DFT results

## TaMoC2 (space group P-6m2)
HSEsol results
elastic Debye temperature: 637.4 K

## MnNi4Au (space group P-1)
SevenNet-l3i5 (machine-learned potential) results
remark: not the ground state
elastic Debye temperature: 303.8 K

## Cu3VSSe3 (space group R3m)
r²SCAN results
elastic Debye temperature: 266.1 K

## LiHg2GaSe4 (space group I-4)
WC results
elastic Debye temperature: 164.8 K

## bcc Fe
r²SCAN results
elastic Debye temperature: 427.1 K
observed: Debye temperature 467 K (α, bcc)

## Sc2TeS (space group P4/mmm)
PBEsol results
elastic Debye temperature: 333.6 K

## AgGa2S3Br (space group Cm), lattice fixed to that of AgGa2S3I
r²SCAN results
elastic Debye temperature: 227.7 K

## ScTi2As (space group Cmcm), lattice fixed to that of ScZr2As
r²SCAN results
elastic Debye temperature: 377.7 K

## RhCu2Al4 (space group Cmmm)
PBEsol results
elastic Debye temperature: 530.7 K

## Pt10SnPb (space group Pmmm)
r²SCAN results
elastic Debye temperature: 203.2 K

## MgY2HfO6 (space group R-3)
PBEsol results
elastic Debye temperature: 474.0 K

## Al5P3As2 (space group C2)
GFN1-xTB (tight binding) results
elastic Debye temperature: 411.6 K